Computed values

Boltzmann equation in r2SCAN, with Be's mass set to 40 predicts that orthorhombic MgBe2Se3 (space group Cmc21, No. 36) (temperature: 300, grain: 20, mass of: Be, mass: 40.0) has an average lattice thermal conductivity at room temperature (BTE, r2SCAN) with the atomic mass of one element changed of 15.65 W m-1 K-1, a lattice thermal conductivity along the most conductive direction at room temperature (BTE, r2SCAN, atomic mass of one element changed) of 16.38 W m-1 K-1, a lattice thermal conductivity along the least conductive direction at room temperature (BTE, r2SCAN, one element's atomic mass modified) of 14.28 W m-1 K-1, a lattice thermal conductivity anisotropy κ_max/κ_min at room temperature with one element's mass changed (BTE, r2SCAN) of 1.15, an orientationally averaged lattice thermal conductivity κl at room temperature with monoisotopic elements and mass substitution on one species (Peierls–Boltzmann equation, r2SCAN) of 16.52 W m-1 K-1 and an average frequency-normalised phonon broadening at room temperature from Boltzmann transport in r2SCAN with a modified mass for one element of 0.57 %.
Boltzmann equation in r2SCAN, with Ta's mass set to 92.9 predicts that orthorhombic BaTa2O6 (space group Cmcm, No. 63) (temperature: 300, mass of: Ta, mass: 92.9) has an average lattice thermal conductivity at room temperature (BTE, r2SCAN) with the atomic mass of one element changed of 2.75 W m-1 K-1, a lattice thermal conductivity along the most conductive direction at room temperature (BTE, r2SCAN, atomic mass of one element changed) of 4.83 W m-1 K-1, a lattice thermal conductivity along the least conductive direction at room temperature (BTE, r2SCAN, one element's atomic mass modified) of 1.70 W m-1 K-1, a lattice thermal conductivity anisotropy κ_max/κ_min at room temperature with one element's mass changed (BTE, r2SCAN) of 2.85, an orientationally averaged lattice thermal conductivity κl at room temperature with monoisotopic elements and mass substitution on one species (Peierls–Boltzmann equation, r2SCAN) of 2.76 W m-1 K-1 and an average frequency-normalised phonon broadening at room temperature from Boltzmann transport in r2SCAN with a modified mass for one element of 3.63 %.